First-principles data

Within DFT-PBEsol, the (0 0 1) facet of monoclinic In₄Bi (space group C2/m) (11.0 Å thick film) is found to have a DOS near E_F (about ±0.2 eV) of 0.564 states/eV per atom.

Within DFT-PBEsol, the (101̄0) facet of hexagonal TaAgS₂ (space group P6₃/mmc) (5.7 Å thick film) is found to have a work function φ of 4.42 eV.

Within DFT (LDA), the (101̄0) facet of hexagonal Ru₅Ir (space group P6̄2m) (16.2 Å thick film) (remark: doubtful: it includes the strain energy of another functional's geometry) is found to have a surface energy of 4.08 J m-2.

monoclinic CsRbBi₂S₄ (space group C2) was studied in hybrid DFT (HSE06) (remark: doubtful: it includes the strain energy of another functional's geometry), where its ΔH_f equals -0.78 eV per atom.

monoclinic La₅Ni₅Cu₂ (space group C2/m) was studied in DFT (LDA), where its DOS near E_F (about ±0.4 eV) equals 0.702 states/eV per atom.

Within BEEF-vdW, the point defect V_{Ba}⁰ (next to 4 Au and 3 Cu) in orthorhombic Ba₂AuCu (space group Pmc2₁) (32-atom simulation cell, with respect to the elemental phases) (remark: doubtful: it includes the strain energy of another functional's geometry) is found to have a defect formation energy of 1.58 eV.

Within DFT-PBEsol, TiMo3 (space group Fm-3m) is found to have a ΔH_f of -0.13 eV per atom.

Within DFT (r2SCAN), the (1 0 0) facet of tetragonal ScNbSi (space group I4/mmm) (3.8 Å thick film) is found to have an average nearest-neighbor distance of 2.627 Å, a film thickness measured between the outermost atomic centers of 2.241 Å and a closest atom–atom distance of 2.602 Å.